r2SCAN predicts that ordered Cr₂Se₁.₅S₁.₅ [No. 146] has a calculated VBM–CBM gap of 0.76 eV.
r2SCAN+U predicts that CaLaAgFeO₆ [No. 1] has a max. atomic-sphere spin moment m_s of 3.30 μB.
r2SCAN gives Zr₄Cu₂S [No. 12] a zirconium 4d occupation number per atom of 3.2, a DOS-weighted average of E − E_F over occupied Zr 4d states of -1.97 eV, a copper 3d occupation number per atom of 9.6, a DOS-weighted average of E − E_F over occupied Cu 3d states of -3.57 eV, a sulfur 3p occupation number per atom of 4.4 and a DOS-weighted average of E − E_F over occupied S 3p states of -6.01 eV.
r2SCAN gives PuCm₂O₆ [No. 164] a total moment μ_tot of 16 μB per formula unit, a magnetisation μ_0M of 1.57 T and a DOS spin polarization at E_F of 100 %.